a mean-field microkinetic model on optB88-vdW//rev-vdW-DF2 (worse than guessing on published processes) run on thermal ALD of Mo on Mo(110) from Mo(N(CH3)2)4, then O3, then H2, doses: 10 Pa for 2 s then 100 Pa for 10 s then 100 Pa for 10 s, with 5 s purges (remark: this model missed its lab check; the model has no sink for the precursor's carbon, so any that stays limits growth; saturation is unsure, as dense layers rebuild the surface; no growth of Mo; that may be false, as this functional puts deposition too far uphill) finished: net growth per cycle of molybdenum at a deposition temperature of 400 °C = 0.13 atoms/nm²